We ran DFT (PBEsol) on Y2LuAlO6 (R-3) and found that its shear modulus (Hill average) is 74.70 GPa, its Young's modulus (Hill average) is 191.1 GPa, its elastic constant C11 is 326.4 GPa, its elastic constant C12 is 127.9 GPa and its elastic constant C13 is 54.19 GPa.